Calculated properties

HfZrO4 in P21, platinum interstitial defect (Pt_i), ordered alloy; r2SCAN (remark: the guest may have taken a host atom's site); shortest Pt–Hf separation, defect charge -2: 2.41 Å; shortest Pt–Hf separation, defect charge -3: 2.40 Å